DFT results

the reactant complex of the gas-phase protolysis CuI + (CH3)2NNH2 → Cu(CH3N(CH3)NH) + HI, singlet | ωB97X-D3(BJ) | Cu–I distance (bond broken in the reaction): 2.38 Å | Cu-I MBO (bond broken on reaction): 1.03 | H–N distance (bond broken in the reaction): 1.02 Å | H-N MBO (bond broken on reaction): 0.95 | copper–nitrogen distance for the bond that the reaction forms: 1.97 Å | MBO(Cu–N) for the bond formed during the reaction: 0.53